DFT results

DFT (r2SCAN) predicts that Pb$_2$Sn$_2$SeTe$_3$ in Cmmm (at 3 GPa) has a unit-cell edge length a of 8.840 Å, a cell length b of 12.47 Å, a c of 4.426 Å, a crystallographic density D$_x$ of 7.578 g/cm3, an average nearest-neighbour interatomic distance of 3.083 Å and a shortest bond length from Sn to its first coordination sphere of 3.065 Å.
hybrid DFT (HSE06) gives Hg$_2$AuAg$_3$O$_8$ in P$\bar{1}$ (+2% uniaxial strain along [100]) a unit-cell edge length a of 6.103 Å, a cell length b of 5.957 Å, a c of 6.549 Å, a crystallographic density D$_x$ of 9.573 g/cm3, an average nearest-neighbour interatomic distance of 2.049 Å and a shortest bond length from Hg to its first coordination sphere of 2.454 Å.